Relaxed structures from a DFT study of the reaction WO2Cl2* → WO2Cl* + Cl* on Si-terminated tetragonal WSi2(112) precovered with 4.0 N(CH3)2 per nm²

They can include metastable forms and reference structures, such as a clean host or a free molecule. Learned potentials proposed many of the starting structures, and made any amorphous part.

A slab (C10H30N5Si60W24), relaxed in rev-vdW-DF2 with the first 48 atoms held:
129
Lattice="12.8777 0 0 -3.2607 9.6582 0 0 0 25" pbc="T T F"
Si 3.079 3.092 6
Si 9.518 3.092 6
Si -0.154 6.311 6
Si 6.285 6.311 6
Si 3.051 9.531 6
Si 9.49 9.531 6
Si 5.51 2.3 6.67
Si 11.949 2.3 6.67
Si 2.276 5.519 6.67
Si 8.715 5.519 6.67
Si -0.957 8.739 6.67
Si 5.482 8.739 6.67
W 1.479 1.485 7.322
W 7.918 1.485 7.322
W 4.685 4.705 7.322
W 11.124 4.705 7.322
W 1.451 7.924 7.322
W 7.89 7.924 7.322
Si 3.887 0.671 7.973
Si 10.326 0.671 7.973
Si 0.654 3.89 7.973
Si 7.093 3.89 7.973
Si 3.86 7.109 7.973
Si 10.299 7.109 7.973
Si 3.085 3.098 8.643
Si 9.524 3.098 8.643
Si -0.148 6.317 8.643
Si 6.29 6.317 8.643
Si 3.057 9.537 8.643
Si 9.496 9.537 8.643
W 5.493 2.283 9.294
W 11.932 2.283 9.294
W 2.26 5.503 9.294
W 8.699 5.503 9.294
W -0.973 8.722 9.294
W 5.465 8.722 9.294
Si 1.462 1.468 9.946
Si 7.901 1.468 9.946
Si 4.668 4.688 9.946
Si 11.107 4.688 9.946
Si 1.435 7.907 9.946
Si 7.874 7.907 9.946
Si 3.893 0.676 10.616
Si 10.332 0.676 10.616
Si 0.66 3.896 10.616
Si 7.099 3.896 10.616
Si 3.866 7.115 10.616
Si 10.304 7.115 10.616
W 3.086 3.088 11.264
W 9.507 3.099 11.259
W -0.161 6.318 11.273
W 6.297 6.292 11.253
W 3.042 9.541 11.287
W 9.494 9.525 11.275
Si 11.946 2.302 11.878
Si 2.276 5.525 11.88
Si 8.698 5.504 11.88
Si -0.979 8.735 11.854
Si 5.485 8.745 11.873
Si 5.51 2.286 11.978
Si 7.912 1.486 12.735
Si 4.689 4.667 12.749
Si 11.115 4.68 12.746
Si 1.461 7.895 12.745
Si 1.453 1.466 12.773
Si 7.867 7.886 12.76
W 10.346 0.673 13.136
W 0.672 3.91 13.131
W 3.894 7.134 13.141
W 3.88 0.7 13.184
W 10.318 7.138 13.191
W 7.138 3.915 13.256
Si 9.582 3.013 13.828
Si 3.05 3.079 13.849
Si 6.263 6.279 13.821
Si -0.139 6.212 13.891
Si 3.145 9.45 13.876
Si 9.45 9.501 13.876
Si -0.737 8.599 14.299
Si 8.885 5.46 14.359
Si -0.687 2.207 14.514
Si 2.524 5.438 14.482
Si 5.73 8.639 14.514
Si 5.319 1.528 15.061
N 6.421 3.035 15.338
H 4.828 4.444 15.632
H 8.112 1.781 15.75
C 7.569 2.623 16.201
C 5.685 4.032 16.174
H 11.167 4.187 16.204
N 2.386 5.514 16.226
H 2.252 7.613 16.197
N -0.736 2.315 16.264
H 8.251 3.48 16.319
N 5.733 8.595 16.258
H 10.225 0.636 16.385
H 2.821 1.408 16.362
H 6.378 4.848 16.431
H 4.618 6.815 16.444
H 2.296 3.437 16.523
H 0.303 0.522 16.646
N 4.868 1.032 16.678
C 1.947 6.76 16.823
C 11.399 3.378 16.915
H 0.84 6.791 16.93
C 6.557 9.503 17.031
C 3.487 0.966 17.112
H 5.329 3.556 17.106
C 2.086 4.37 17.061
C 5.237 7.487 17.052
H 6.735 0.17 17.188
C -0.102 1.393 17.185
H 7.213 2.34 17.202
H 10.444 3.006 17.344
H -0.103 9.572 17.259
H 1.022 4.355 17.361
H 6.078 6.906 17.484
H 7.406 8.963 17.495
C 5.769 0.422 17.647
H 0.731 1.876 17.732
H -0.899 3.819 17.747
H 2.387 6.883 17.829
H 9.236 0.312 17.851
H 12.061 1.022 17.943
H 4.626 7.854 17.899
H 2.7 4.388 17.982
H 2.067 9.144 18.033
H 3.347 1.499 18.074
H 5.947 1.079 18.523
